DFT results

DFT-r2SCAN predicts that ErRh3Si2 (Imma) has a reflectance (450 nm) of 44 %, a reflectance (550 nm) of 54 %, a reflectance (633 nm) of 52 % and a reflectance (650 nm) of 52 %.

DFT-r2SCAN predicts that Pt3Cu4Zn (Immm) has a formation energy of -0.26 eV per atom.

DFT-r2SCAN predicts that RhRuO4 (I41md) has a largest spin moment within a sphere of 0.60 μB, a mean spin splitting in the top 1 eV of filled states of 0.112 eV, a mean spin splitting in the bottom 1 eV of empty states of 0.14 eV, a largest spin polarisation of a current of 41 % and a best other order less best altermagnet of 10 meV per magnetic atom.

DFT-r2SCAN gives Cu3CrS4 (I-42m) a mean Bader basin volume (Cu) of 13.0 Å³, a mean Bader basin volume (Cr) of 10.8 Å³ and a mean Bader basin volume (S) of 22.8 Å³.